Simulation summary

- cubic Ba2BiTaO6 (Fm-3m), +1.5% uniaxial strain along [001], other dimensions held: PET-MAD-S 1.6+D3(BJ) (machine-learned potential) energy relative to the unstrained cell 2.917 meV/atom, uniaxial stress, positive in tension 3.844 GPa
- Sc3InN4 (C2/m), +2% biaxial strain in the (001) plane, other dimensions held: DFT (LDA) energy relative to the unstrained cell 13.93 meV/atom, mean in-plane stress, positive in tension 9.415 GPa
- HfTi3Si8 (Amm2), +4.5% shear strain between [100] and [010]: PET-OMAD-S (machine-learned potential) energy relative to the unstrained cell 11.30 meV/atom, shear stress 5.597 GPa
- RuSiTa (Ima2), biaxially strained by +2% in the (001) plane, cell otherwise fixed: SevenNet-0 (machine-learned potential) energy relative to the unstrained cell 17.14 meV/atom, mean in-plane stress, positive in tension 8.285 GPa
- InN3Sc2 (I4/mmm), uniaxial strain ε = -1.5% along [001]: SevenNet-0 (machine-learned potential) energy relative to the unstrained cell 2.196 meV/atom, uniaxial stress, positive in tension -3.983 GPa
- GeO6SiTi (P2), uniaxial strain ε = -2% along [010]: rigid-ion Morse (force field) energy relative to the unstrained cell 1.384 meV/atom, uniaxial stress, positive in tension -1.277 GPa
- ordered AlP0.5As0.5 (P3m1), (0001)-plane biaxial strain: -2%: GFN1-xTB (tight binding) energy relative to the unstrained cell 8.269 meV/atom, mean in-plane stress, positive in tension -3.177 GPa
- FeGaO3 (R-3), uniaxial strain ε = -1.5% along [1-100]: PET-OMat-S (machine-learned potential) energy relative to the unstrained cell 1.790 meV/atom, uniaxial stress, positive in tension -3.683 GPa